First-principles data

KYSnS₄ [P2₁/c, #14] by HSEsol => magnetic moment 0.00 μB per atom
TiTeSe [P3m1] by r2SCAN+rVV10 => magnetic moment 0.00 μB per atom
Rh3InBi2 [P63/mcm] by rev-vdW-DF2 => magnetic moment 0.00 μB per atom
CuPdTe [Pnma] by r2SCAN => magnetic moment 0.00 μB per atom
V12Al3C8 [P63/mcm] by r2SCAN => magnetic moment 0.00 μB per atom
Tm₂ZnO₂Cl₄ [P3̄m1, #164] by r2SCAN+D4 (remark: 4f moments left out) => magnetic moment 0.00 μB per atom
PbY₂Mn₃Te₁₄ [P4mm, #99] by r2SCAN+rVV10 => magnetic moment 0.23 μB per atom
Ni₃Ge₂ [P6̄m2, #187] by r2SCAN => magnetic moment 0.00 μB per atom
ScHf₃Zr₂CuTe₂ [P3₁21, #152] by r2SCAN+rVV10 => magnetic moment 0.00 μB per atom
MgAu₄Zn₃ [R3, #146] by r2SCAN => magnetic moment 0.00 μB per atom
Ta₂MoN₃ [P6̄2m, #189] by r2SCAN => magnetic moment 0.00 μB per atom
Ta₇Ru₅ [P3̄m1, #164] by r2SCAN (remark: the magnetic order is undecided) => magnetic moment 0.07 μB per atom
Zn₄MnO₅ [I4̄m2, #119] by r2SCAN+U => magnetic moment 0.00 μB per atom
AgNbSe₃ [Pnma, #62] by r2SCAN+rVV10 => magnetic moment 0.00 μB per atom
wurtzite InN by HSE06 => magnetic moment 0.00 μB per atom
Y₃AlSi₅ [P6̄2m, #189] by PBEsol => magnetic moment 0.00 μB per atom
half-Heusler VCoSn [F4̄3m, #216] by r2SCAN => magnetic moment 0.00 μB per atom
Cs₂SnCl₄ [I4/mmm, #139] by r2SCAN+rVV10 => magnetic moment 0.00 μB per atom
BeGa₂GeN₄ [I4̄, #82] by r2SCAN => magnetic moment 0.00 μB per atom
Na2Cr3Hf4Si3O24 [C2] by r2SCAN => magnetic moment 0.00 μB per atom
YGe₃ [Cmcm, #63] by r2SCAN => magnetic moment 0.00 μB per atom
Pb2DyTaO6 [P21/c] by r2SCAN (remark: 4f moments left out) => magnetic moment 0.00 μB per atom
Y2NiRh [Fm-3m] by r2SCAN => magnetic moment 0.00 μB per atom
ScTa₂CN₂ [R3̄m, #166] by r2SCAN => magnetic moment 0.00 μB per atom
MgFe2O4 [Fd-3m] by r2SCAN+U => magnetic moment 0.00 μB per atom; vs observed: saturation moment per atom 0.157 μB (spinel, 0 K)
LiRhTiO4 [Imma] by r2SCAN => magnetic moment 0.00 μB per atom
InSn₃Sb [Imm2, #44] by r2SCAN+rVV10 => magnetic moment 0.00 μB per atom
Th3P4-type Th₃Sb₄ by r2SCAN => magnetic moment 0.00 μB per atom
B2 NiGa [Pm-3m] by PBEsol => magnetic moment 0.00 μB per atom
HgSb₂ [Pna2₁, #33] by r2SCAN => magnetic moment 0.00 μB per atom
TiVOs₆B₁₆ [Amm2, #38] by r2SCAN => magnetic moment 0.00 μB per atom
CuAl₂S₄ [Fd3̄m, #227] by r2SCAN (remark: the magnetic order is undecided) => magnetic moment 0.00 μB per atom